GeZr2C2Sn in I-4m2 / LDA (remark: doubtful: it includes the strain energy of another functional's geometry) / E_form 0.42 eV atom⁻¹
CaAlBr6 in Fm-3m / LDA / E_form -1.50 eV atom⁻¹
tetragonal Mg5AgIn in #123 / HSE06 / E_form -0.11 eV atom⁻¹
tetragonal MnWB in #127 / PBEsol / E_form -0.35 eV atom⁻¹
monoclinic Al6As5Sb in #6 / HSE06 (remark: doubtful: it includes the strain energy of another functional's geometry) / E_form -0.56 eV atom⁻¹
monoclinic C2H6Cl2SO in #4 / mBEEF (remark: doubtful: it includes the strain energy of another functional's geometry) / E_form -0.31 eV atom⁻¹
LaCuO2 in P63/mmc / r2SCAN / E_form -2.55 eV atom⁻¹
InScB2N4 in I-42m / LDA / E_form -0.73 eV atom⁻¹